Computed values

Within r2SCAN, trigonal C2 In2 V1 Zr3 (space group P3m1, #156) is found to have a N(E) within ~0.2 eV of EF of 0.377 states/eV per atom.

Within HSE12s, the (11-20) surface of trigonal As1 K1 O6 Se1 (space group P312, #149) (4.8 Å film) is found to have a theoretical band-gap energy of 5.16 eV.

Within PBEsol, orthorhombic Cd2 Se1 Te2 Zn1 (space group Cmc2_1, #36) is found to have a mean atomic volume of 29.8 Å³ per atom.

Cr substituting for Al (6-fold site) in delta-Al3Ni2 (space group P-3m1) (1 in 18) was studied in r2SCAN, where its cell parameter a equals 4.015 Å, its lattice parameter c equals 4.865 Å, its ⟨d⟩ from the doped site to its 6 NNs equals 2.463 Å and its relative change in volume per atom equals 0.537 %.

Within r2SCAN, monoclinic Ag1 Mg6 Pt5 (space group P2/m, #10) is found to have a theoretical band-gap energy of 0.00 eV.

Within HSE06, Hf at the La position in tetragonal Al1 Ga4 La2 Pt3 (space group P-4m2, #115) (1 in 8) is found to have a N(E) within ~0.4 eV of EF of 0.434 states/eV per atom.

Within r²SCAN+D3(BJ), the neutral O vacancy (site 1 of 4) in triclinic F3 Na2 O4 S1 V1 (space group P-1, #2) (44-atom cell) is found to have a net μ_spin per cell of 8 μ_B and a maximum site-projected spin moment of 1.635 μ_B.

Within MACE-MPA-0 (machine-learned potential), Zn substituting for Ti in karrooite (MgTi2O5) (space group Cmcm) (1 in 12) is found to have an energy of substitution of 6.93 eV.

Within mBEEF, Zn at the Cu position (site 2 of 4) in tetragonal Ag3 Cu4 (space group I4mm, #107) (25% Zn) is found to have a N(E) within ~0.4 eV of EF of 0.285 states/eV per atom.

A nanosheet of monoclinic Cl1 I2 Sc1 (space group C2/m, #12) (2 layers) was studied in r²SCAN+D3(BJ), where its avg. NN distance rNN equals 2.688 Å, its height difference Δz between the highest and lowest atoms equals 10.27 Å and its mean layer spacing equals 6.867 Å.

Ta substituting for Nb (site 3 of 4) in Nb8RuAl3C4 (space group Imm2) (6.25% Ta) was studied in TASK, where its N(E) within ~0.4 eV of EF equals 0.362 states/eV per atom.

The neutral Ga vacancy (site 1 of 3) in triclinic Ga3 N5 Sr3 (space group P-1, #2) (44-atom cell) was studied in r2SCAN, where its theoretical electronic gap between occupied and empty levels equals 0.180 eV.

Within vdW-DF2, tetragonal Si1 Te4 Tl2 Zn1 (space group I-42m, #121) (remark: doubtful: it includes the strain energy of another functional's geometry) is found to have a ΔEf of -0.25 eV/atom.

trigonal Al2 Ge1 La2 Pb3 (space group P3m1, #156) was studied in SevenNet-0 (machine-learned potential), where its VRH shear modulus G equals 7.06 GPa, its Hill-averaged Young's modulus equals 20.08 GPa, its highest Γ-point phonon frequency of the simulation cell equals 232.7 cm-1, its ΔE_mix vs. P-3m1 LaAlGe2 and P-3m1 LaAlPb2 equals 55.13 meV per atom, its Poisson's ratio from the Hill-averaged bulk and shear moduli equals 0.422 and its longitudinal sound velocity vl (polycrystalline) equals 2.646 km s⁻¹.

Within r²SCAN+SOC, the (11-20) surface of hexagonal C1 Ga1 Hf2 (space group P6_3/mmc, #194) (8.1 Å film) (remark: doubtful: it includes the strain energy of another functional's geometry) is found to have a surface energy of 2.40 J/m2.

Within PBEsol, O substituting for C (site 1 of 2) in Nb4AlC3 (space group P63/mmc) (4.17% O) is found to have a N(E) within ~0.4 eV of EF of 0.341 states/eV per atom.